Computed values

## wurtzite AlN [P63mc], P on Al's site, charge +1, spin 1/2, about Cs symmetry, nucleus: Al with 4 N at 1.87 to 1.93 Å, 3.18 Å from the atom with the most spin
PBEsol on HSE06 geometries results
remark: this charge is never the stable one
²⁷Al quadrupolar coupling constant: 4.35 MHz
N↑ − N↓ in the atom's Voronoi cell: 0.029 electrons

## theta-Al2O3, H(i) center, charge 0, spin 1/2, about Cs symmetry, nucleus: Al with 6 O at 1.85 to 2.01 Å, 4.01 Å from the atom with the most spin, mean of 2 alike
DD-PBE0 on HSE06 geometries results
remark: this charge is never the stable one
²⁷Al quadrupolar coupling constant: 3.08 MHz
N↑ − N↓ in the atom's Voronoi cell: 0.004 electrons